amorphous HfO2 with 6.7 OH per nm², reaction O-H* + ZrCl4 → O-ZrCl3* + HCl at a full inhibitor layer of (dimethylamino)trimethylsilane (bound by SiMe3(NMe2) + H* → SiC3H9* + C2H7N; 2.5 per nm²), 1.19 nm² cell, gas at 10 Pa by transition-state theory on rev-vdW-DF2//r²SCAN+rVV10 (remark: not checked against measurements; one patch of a glass that a learned potential made; with estimated vibrations) → log10 of the net rate per site in s⁻¹, ignoring competing reactions (150 °C) -2.1, log10 of the net rate per site in s⁻¹, ignoring competing reactions (250 °C) -2.1, log10 of the net rate per site in s⁻¹, ignoring competing reactions (350 °C) -2.0